First-principles data

Within PET-OMat-S (machine-learned potential), the (010) facet of magnesium cadmium mercury sulfide (MgCdHgS$_{3}$) (Imm2, orthorhombic) (d$_{slab}$ = 6.2 Å) is found to have a surface energy of 0.39 J/m².
The (110) surface of YAlSi (I41md) (5.7 Å film) was studied in SOGGA (remark: doubtful: it includes the strain energy of another functional's geometry), where its surface energy equals 1.35 J/m².
Within optB88-vdW, the (11-20) surface of HgGe2S2 (R-3m) (7.1 Å film) (remark: doubtful: it includes the strain energy of another functional's geometry) is found to have a surface energy of 0.50 J/m².
Within DFT-r2SCAN, the (100) surface of InGaBSb3 (Imm2) (6.2 Å film) is found to have a surface energy of 0.54 J/m².
Within DFT (LDA), the (110) surface of Mg3VRh4 (P4/mmm) (10.8 Å film) (remark: doubtful: it includes the strain energy of another functional's geometry) is found to have a surface energy of 2.10 J/m².
The (10-10) surface of hcp Ba (P63/mmc) (11.3 Å film) was studied in HSE03 (remark: doubtful: it includes the strain energy of another functional's geometry), where its surface energy equals 0.34 J/m².
Within SevenNet-0 (machine-learned potential), the (11$\bar{2}$0) facet of lead tin oxide (PbSnO$_{3}$) (R$\bar{3}$, rhombohedral) (d$_{slab}$ = 5.5 Å) is found to have a surface energy of 0.55 J/m².
Within DFT-r2SCAN, the (100) facet of calcium palladium manganese germanide (CaPdMnGe$_{2}$) (I$\bar{4}$m2, tetragonal) (d$_{slab}$ = 8.3 Å) is found to have a surface energy of 1.24 J/m².
The (100) facet of MgAg$_{2}$GeSe$_{4}$ (I$\bar{4}$, tetragonal) (d$_{slab}$ = 14.8 Å) was studied in DFT (LDA) (remark: doubtful: it includes the strain energy of another functional's geometry), where its surface energy equals 0.66 J/m².
The (100) facet of KHS (Cmcm, orthorhombic) (d$_{slab}$ = 7.0 Å) was studied in DFT-r2SCAN, where its surface energy equals 0.22 J/m².
The (010) facet of Cs$_{2}$OsO$_{2}$F$_{4}$ (C2/m, monoclinic) (d$_{slab}$ = 9.5 Å) was studied in DFT-PBEsol, where its surface energy equals 0.29 J/m².
The (110) facet of Ta$_{2}$Ru$_{3}$Al intermetallic (P4/mmm, tetragonal) (d$_{slab}$ = 8.8 Å) was studied in DFT-r2SCAN, where its surface energy equals 2.28 J/m².
Within HISS, the (110) facet of iron silicide (FeSi$_{2}$) (P4/mmm, tetragonal) (d$_{slab}$ = 11.4 Å) (remark: doubtful: it includes the strain energy of another functional's geometry) is found to have a surface energy of 2.28 J/m².
The (110) facet of zirconium gallium nitride (Zr$_{3}$GaN) (Cmcm, orthorhombic) (d$_{slab}$ = 6.4 Å) was studied in MACE-MPA-0 (machine-learned potential), where its surface energy equals 1.86 J/m².
Within WC, the (111) surface of Rb2RuI6 (Fm-3m) (12.7 Å film) (remark: doubtful: it includes the strain energy of another functional's geometry) is found to have a surface energy of 0.08 J/m².
Within DFT-HSE06, the (001) facet of barium indium germanide (Ba$_{3}$In$_{2}$Ge$_{4}$) (C2/m, monoclinic) (d$_{slab}$ = 17.4 Å) (remark: doubtful: it includes the strain energy of another functional's geometry) is found to have a surface energy of 0.52 J/m².